Computed values

a-HfO2 (6.7 F/nm²), Cl atom (bonded to Ti, and to Hf of the surface) of intact adsorbed TiCl4, coverage 0.84 × 10¹⁴ cm⁻² by r²SCAN+rVV10 (remark: one small patch, and a learned potential made the glass; the surface is metastable, as it has a lower form; a bond of the surface opens) => bonded Cl–Ti distance 2.29 Å, Cl–Hf bond length to the surface 3.16 Å, height above the topmost non-hydrogen atom of the adsorbate-free surface -1.4 Å